Simulation summary

- ScCuGeTe3 (#63): r2SCAN+rVV10 DOS at E_F with SOC 0.13 per eV per atom
- Ni5Rh6Pt (Cmmm): r2SCAN DOS at E_F with SOC 1.11 per eV per atom, E_coh with spin-orbit coupling 4.94 eV/atom